formula & symmetry & system & theory & substitution energy [eV] \\
\hline
MgPt$_{5}$As & No. 123 & Cd incorporated on the Mg sublattice (CdMg), 1 out of 4 & PBEsol & 1.76 \\